Calculated properties

Task: estimate the WC result for CsBi4Te6 [C2/m].
Answer: calculated band gap 0.40 eV
Measurements on it find a band gap of 0.1 eV (approximate value).